O40Pd7Se16Zn in P-1; HSE06+D3; net magnetization 0.00 μ_B/atom
Hf2NbIn in P4/mmm; r2SCAN+rVV10; net magnetization 0.00 μ_B/atom
CdBeTe2 in I-42d; HSE06+D3; net magnetization 0.00 μ_B/atom
Ba2O4Ti in I4/mmm; r2SCAN; net magnetization 0.00 μ_B/atom
OsPt15Si8 in F-43m; r2SCAN; net magnetization 0.00 μ_B/atom
BaGa2O3S in Imm2; r2SCAN; net magnetization 0.00 μ_B/atom
CuF4Rb in I4/mcm; r2SCAN+U; net magnetization 0.00 μ_B/atom
Ge2O6Zr in P-31m; LDA; net magnetization 0.00 μ_B/atom
Al5Co6Mn in P-3m1; r2SCAN (remark: the magnetic order is undecided); net magnetization 0.00 μ_B/atom
BaNiSn3 in I4mm; r2SCAN; net magnetization 0.00 μ_B/atom
In2SbTi5 in I4/mmm; r2SCAN; net magnetization 0.00 μ_B/atom
C4Ta2Ti3 in C2/m; r2SCAN; net magnetization 0.00 μ_B/atom
Ga3Mn2 in P4/m; r2SCAN; net magnetization 0.00 μ_B/atom
Cs4Sc4AsP7S28 in P1; HSEsol; net magnetization 0.00 μ_B/atom
CrS16Se15Y16 in Cm; r2SCAN (remark: the magnetic order is undecided); net magnetization 0.08 μ_B/atom
Al3CZr5 in P63/mcm; r2SCAN; net magnetization 0.00 μ_B/atom